Calculated properties

Pt6GeSi2 (space group P-6) | r²SCAN | D(E) averaged from about 0.4 eV below to about 0.4 eV above EF 0.211 states/eV per atom
Ge5SiAsP5, sheet | LDA (remark: doubtful) | valence band maximum below the vacuum level 5.9 eV
WMo2VS3O5 (space group Cm, #8) | PBE+D3(BJ) | average bond length from S to its 3 closest atoms 2.380 angstrom | average bond length from O to its 3 closest atoms 2.025 angstrom
V2O2ClBr (space group Pmm2, #25), free-standing 2D crystal, N = 2 layers | LDA+U | calculated electronic band gap 1.4 eV